At the r2SCAN level, an In atom (bonded to 5 O; 2.98 Å from the defect) at interstitial H (charge -1; as a hydroxyl; nearest metals In at 2.6 Å, In at 2.7 Å, In at 2.8 Å, In at 2.8 Å and In at 2.9 Å) in In2O3 (amorphous) (remark: not checked against measurements; a learned potential made the glass; metals trap two of the electrons, and in HSE06 such forms are almost never as stable as charge +1; includes a lasting rearrangement of the glass; without the cell's charged background, about 0.2 eV higher per unit of positive charge; with the core hole its sign may differ) shows an initial-state indium 1s core-electron binding energy minus its mean value in the film without defects of 0.09 eV and an initial-state In 1s core-level shift (CLS) from the same atom's binding energy in the pristine structure of 0.01 eV.